According to rev-vdW-DF2, the reaction CH2C(C)C(C)CHO* + O* → CH2C(C)C(C)CO* + OH* on the Ru(0001) surface has a C-H separation at the saddle point for the dissociating bond of 1.52 angstrom, a H···O distance in the TS geometry (bond making) of 1.14 angstrom, an absolute value of the transition-state imaginary frequency, frozen slab of 1037 cm⁻¹, a q_Bader(ads) at the TS of -2.07 e and a ΔZPE‡ (forward) of -0.16 eV.